First-principles data

With r2SCAN+rVV10, we obtain for the band of the antisymmetric Mo-Cl stretch of Cl bonded to Mo (the lower in wavenumber of 2 such; one mode per cell) at the reacting site after the step Si-H* + MoCl5 → Si-MoCl4* + HCl on H/Si(100)-(2×1) at 1 ML coverage (one H on each dimerized Si) (1.2 nm² cell) (remark: the product may have lower forms) a harmonic wavenumber of 354 cm⁻¹ and a harmonic frequency with H replaced by D of 354 cm⁻¹.
With rev-vdW-DF2, we obtain for the band of the N-H stretch of hydrogen-bonded NH bonded to two Si (one mode per cell) on amorphous Si3N4 with 4.3 F and 4.3 NH per nm² (1.2 nm² cell) (remark: such values missed their lab check in r2SCAN+rVV10; one small patch, and a learned potential made the glass) a harmonic wavenumber of 3395 cm⁻¹.
With rev-vdW-DF2, we obtain for the band of the bend of OH bonded to two Hf (the 3rd highest in wavenumber of 5 such; one mode per cell) at the reacting site after the step O-H* + HfCl4 → O-HfCl3* + HCl on hydroxylated monoclinic HfO₂(1̄11) with terminal and bridging OH densities of 2.3 and 2.3 nm⁻² respectively (1.3 nm² cell) (remark: such values missed their lab check in r2SCAN+rVV10; the product may have lower forms) a harmonic wavenumber of 763 cm⁻¹.
With r2SCAN+rVV10, we obtain for a gain peak (mostly the rock of CH3 bonded to C) in the infrared difference spectrum (after less before, reacting groups only, field normal to the surface, 20 cm-1 line width) of the step N-H* + Hf(NEtMe)4 → N-Hf(NEtMe)3* + HNEtMe on α-cristobalite SiO2(101) with 4.9 NH2 per nm² (1.6 nm² cell) (remark: such values missed their lab check in r2SCAN+rVV10; one of several forms of this termination; the product may have lower forms) a harmonic wavenumber of 1225 cm⁻¹.